| formula | system | method | remark | result |
|---|---|---|---|---|
| gaseous CuF(vtms) | name: fluoro(vinyltrimethylsilane)copper | PBE0-D3(BJ)//ωB97X-D3(BJ) | not checked against measurements | VEA 0.12 eV; AEA 0.60 eV; VDE (anion) 1.06 eV |
| gaseous RuO2I2 | name: diiododioxoruthenium | PBE0-D3(BJ)//ωB97X-D3(BJ) | not checked against measurements; probably a little low, as the bonds to iodine come out too short | VEA 2.84 eV; VDE (anion) 3.46 eV |
| gaseous Ni(N2) | name: (dinitrogen)nickel | ωB97M-V//ωB97X-D3(BJ) | not checked against measurements; the double hybrid and the other functionals disagree | VEA 0.37 eV |
| gaseous FeI2(CO)2 | name: dicarbonyldiiodoiron | ωB97M-V//ωB97X-D3(BJ) | not checked against measurements; a ground state's spin is unsure; probably a little low, as the bonds to iodine come out too short | VEA 2.38 eV |
| gaseous SeI | name: selenium monoiodide | CCSD(T)//ωB97X-D3(BJ) | not checked against measurements; probably a little low, as the bonds to iodine come out too short | VEA 2.35 eV; VDE (anion) 2.47 eV |
| gaseous MoI2 | name: molybdenum diiodide | r2SCAN-D4//ωB97X-D3(BJ) | not checked against measurements; probably a little low, as the bonds to iodine come out too short | VEA 2.11 eV; VDE (anion) 2.79 eV |
| gaseous CuF(OH) | name: fluoro(hydroxo)copper | PBE0-D3(BJ)//ωB97X-D3(BJ) | not checked against measurements; the double hybrid and the other functionals disagree | VEA 2.67 eV; AEA 2.77 eV; VDE (anion) 3.02 eV |
| gaseous WI5 | name: tungsten pentaiodide | r2SCAN-D4//ωB97X-D3(BJ) | not checked against measurements; probably a little low, as the bonds to iodine come out too short | VEA 2.94 eV; VDE (anion) 3.21 eV |
| gaseous RuOBr2 | name: dibromooxoruthenium | B2GP-PLYP-D3(BJ)//ωB97X-D3(BJ) | not checked against measurements; a ground state's spin is unsure | VEA 2.45 eV; AEA 2.79 eV |
| gaseous ZnI2 | name: zinc diiodide | PBE0-D3(BJ)//ωB97X-D3(BJ) | not checked against measurements; probably a little low, as the bonds to iodine come out too short | VEA 0.49 eV; VDE (anion) 2.33 eV |
| gaseous Mo(CO)5 | name: pentacarbonylmolybdenum | PBE0-D3(BJ)//ωB97X-D3(BJ) | not checked against measurements | VEA 1.77 eV; AEA 2.00 eV; VDE (anion) 2.20 eV |
| gaseous HfCl | name: hafnium monochloride | CCSD(T)//ωB97X-D3(BJ) | not checked against measurements; not a one-electron transition, so may not be a spectrum's first strong band | VEA 0.37 eV |
| gaseous RhI(CO)3 | name: tricarbonyliodorhodium | r2SCAN-D4//ωB97X-D3(BJ) | not checked against measurements; probably a little low, as the bonds to iodine come out too short | VEA 1.40 eV; VDE (anion) 2.66 eV |
| gaseous GeI4 | name: germanium tetraiodide | CCSD(T)//ωB97X-D3(BJ) | not checked against measurements; probably a little low, as the bonds to iodine come out too short | VEA 1.69 eV; VDE (anion) 2.82 eV |
| gaseous Ta(NEtMe) | name: (ethylmethylamido)tantalum | r2SCAN-D4//ωB97X-D3(BJ) | not checked against measurements | VEA 0.17 eV; AEA 0.22 eV; VDE (anion) 0.29 eV |
| gaseous SnF2I | name: difluoroiodotin | r2SCAN-D4//ωB97X-D3(BJ) | not checked against measurements; probably a little low, as the bonds to iodine come out too short | VEA 3.18 eV; VDE (anion) 4.07 eV |
| gaseous W(PF3) | name: (trifluorophosphine)tungsten | ωB97M-V//ωB97X-D3(BJ) | not checked against measurements; a ground state's spin is unsure | VEA 1.25 eV; AEA 1.57 eV |
| gaseous IrBr | name: iridium monobromide | r2SCAN-D4//ωB97X-D3(BJ) | not checked against measurements; includes a large, rough spin-orbit shift | VEA 1.86 eV |
| gaseous Ni(CO)2(py) | name: dicarbonyl(pyridine)nickel | ωB97M-V//ωB97X-D3(BJ) | not checked against measurements | VEA 0.20 eV; AEA 0.52 eV; VDE (anion) 0.65 eV |
| gaseous Rh(OMe) | name: methoxorhodium | ωB97M-V//ωB97X-D3(BJ) | not checked against measurements; spin-contaminated | VEA 0.80 eV |
| gaseous Co(NO) | name: nitrosylcobalt | ωB97M-V//ωB97X-D3(BJ) | not checked against measurements; a ground state's spin is unsure; spin-contaminated; lacks the spin-orbit correction; a species has a lower electronic state than the one used | VEA 0.69 eV |
| gaseous AlF2I | name: difluoroiodoaluminium | r2SCAN-D4//ωB97X-D3(BJ) | not checked against measurements | VEA 0.30 eV; AEA 1.42 eV; VDE (anion) 2.51 eV |
| gaseous SbCl2I | name: dichloroiodoantimony | CCSD(T)//ωB97X-D3(BJ) | not checked against measurements; probably a little low, as the bonds to iodine come out too short | VEA 0.57 eV; VDE (anion) 3.57 eV |
| gaseous Ta(NtBu) | name: (tert-butylimido)tantalum | CCSD(T)//ωB97X-D3(BJ) | not checked against measurements; spin-contaminated | VEA 0.35 eV; AEA 0.50 eV; VDE (anion) 0.53 eV |